DFT results

We ran LDA on O_i^{0} in Pd2LaGe2 (space group No. 139) (25-atom host supercell, chemical potentials taken from the elemental phases) (remark: doubtful: it includes the strain energy of another functional's geometry) and found that its formation energy E_f is -2.84 eV.
We ran PET-OMat-S+D3(BJ) (machine-learned potential) on V_Se^{0} (site 3 of 3) in GaIn3TeSe3 (space group No. 156) (32-atom host supercell, chemical potentials taken from the elemental phases) and found that its formation energy E_f is 2.36 eV.